{"formula": "Cu3Au-type Pt3Sn", "case": "structure optimized with r2SCAN", "xc": "r2SCAN+SOC + Boltzmann transport with a constant mean free path", "remark": "the same calculation in r2SCAN missed its lab check; the lattice has imaginary phonons at 295 K in one or more functionals; the mean Hall coefficient's sign depends on the scattering that is assumed", "apparent carrier concentration from the magnitude of the mean Hall coefficient at 295 K [×10²² cm⁻³]": 0.438, "Hall mobility μH at 295 K per nanometer of mean free path [cm²/(V s)]": 3.86}
{"formula": "the gas-phase dissociation TaCl(OMe) → TaCl + OCH3", "xc": "ωB97M-V//ωB97X-D3(BJ)", "remark": "not checked against measurements; a ground state's spin is unsure; spin-contaminated", "bond cleavage energy at 0 K [eV]": 5.36}